Simulation summary

Mg$_3$SnTe$_4$ (space group P2/c) | r²SCAN+rVV10 | calculated band gap E$_g$: 0.69 eV
K3Sc3TiS8 (space group R-3m) | HSE06 hybrid DFT | calculated band gap E$_g$: 2.00 eV
MgCd$_2$TeO$_6$ (space group P2$_1$/c) | HSE06 hybrid DFT | calculated band gap E$_g$: 3.35 eV
MgCdPu$_2$O$_8$ (space group Cmmm) | r²SCAN+U | calculated band gap E$_g$: 1.10 eV
K$_2$Mg$_2$Nb$_4$O$_{13}$ (space group C2/m) | HSE06 hybrid DFT | calculated band gap E$_g$: 4.48 eV
Li$_3$MnTeO$_6$ (space group C2) | HSE06 hybrid DFT | calculated band gap E$_g$: 3.58 eV
Tl$_2$MnUCl$_8$ (space group P2/m) | r²SCAN+U+rVV10 | calculated band gap E$_g$: 1.03 eV
Y$_2$Cu$_3$Au (space group Fmmm) | r2SCAN meta-GGA | calculated band gap E$_g$: 0.00 eV
Pb$_2$YSbO$_6$ (space group Fm$\bar{3}$m) | HSE06 hybrid DFT | calculated band gap E$_g$: 3.61 eV
SrFe$_2$OSe$_2$ (space group Pmmn) | HSE06 hybrid DFT | calculated band gap E$_g$: 2.52 eV
Ce$_2$Ta$_2$O$_7$Cl$_2$ (space group C2/m) | HSE06 hybrid DFT | calculated band gap E$_g$: 2.56 eV
Hf$_5$Mn$_4$Ir (space group P4/mmm) | r2SCAN meta-GGA | calculated band gap E$_g$: 0.00 eV
Eu(NH3)(BH4)2 (space group Pnma) | r2SCAN meta-GGA | calculated band gap E$_g$: 1.58 eV
CsRbSeF$_6$ (space group P3m1) | HSE06 hybrid DFT | calculated band gap E$_g$: 5.65 eV
KIn$_2$F$_8$ (space group C2/m) | HSE06 hybrid DFT | calculated band gap E$_g$: 3.25 eV
La$_3$ScSe$_6$ (space group Pnnm) | HSE06 hybrid DFT | calculated band gap E$_g$: 0.87 eV